{"compound": "rock-salt BaS", "space_group": "Fm-3m", "system": "+0.5% biaxial strain in the (001) plane", "method": "PBEsol", "remark": "doubtful", "conduction-band effective mass [m₀]": 0.41}
{"compound": "Ag3AsS3", "space_group": "R3c", "system": "+1.5% uniaxial strain along [0001]", "method": "PBEsol", "conduction-band effective mass [m₀]": 0.45}
{"compound": "CdZnSSe", "space_group": "Pmm2", "system": "+3.6% uniaxial strain along [010], other dimensions held", "method": "r²SCAN", "conduction-band effective mass [m₀]": 0.14}
{"compound": "RbCuTiN2", "space_group": "P-4m2", "system": "-3% uniaxial strain along [100]", "method": "r²SCAN", "remark": "doubtful", "conduction-band effective mass [m₀]": 0.44}